non-crystalline InGaZnO4, Ga atom (bonded to 5 O; 3.91 Å from the defect) at an O vacancy holding one H (charge +1; as H on metal; the missing O was bonded to 3 In and 1 Zn; nearest metals Zn at 1.8 Å, In at 2.2 Å, In at 2.3 Å, In at 2.5 Å and Zn at 3.0 Å)
functional: r2SCAN
remark: not checked against measurements; a learned potential made the glass; without the cell's charged background, about 0.2 eV higher per unit of positive charge; with the core hole its sign may differ
Ga 1s binding energy shift without final-state effects, relative to the Ga average in the defect-free film: 0.26 eV
Ga 1s BE shift (initial state only, same atom, defective minus pristine): 0.20 eV